Calculations on Sr<sub>6</sub>RhAu (C2/m, monoclinic) with r2SCAN+rVV10 yield a volume of 42.8 Å³/atom. With r2SCAN, we obtain for the γ′-Ni<sub>3</sub>Ga(100) surface (terminated by 2 Ni over NiGa and, on the other side, terminated by NiGa over 2 Ni) an averaged surface energy E<sub>surf</sub> of 2.21 J m⁻² and a mean direction-averaged surface stress (tensile positive) of 1.9 N/m. With HSE06, we obtain for the Ag<sub>2</sub>Al<sub>2</sub>Se<sub>3</sub>S(110) surface (C2, monoclinic) (terminated by Se over Al, from the bulk band edges) a valence band maximum below the vacuum level of 6.58 eV. Calculations on the Ba<sub>3</sub>Mn<sub>2</sub>IrO<sub>9</sub>(10-14) surface (R-3m, rhombohedral) (terminated by Mn<sub>2</sub>O<sub>2</sub> over 2 O, from the bulk band edges) with r2SCAN yield a valence band maximum below the vacuum level of 4.46 eV.